First-principles data

a single Bi adatom on Nb(110) was studied in r2SCAN+rVV10, where its nearest-neighbor Nb distance at the lowest-energy site equals 2.85 Å, its vertical distance above the outermost atom of the clean surface, at the minimum-energy site equals 2.25 Å, its Bader charge in the most favourable adsorption site equals -0.59 e and its adatom local spin magnetic moment, magnitude, by Hirshfeld analysis at the energetically most favourable site equals 0.00 Bohr magnetons.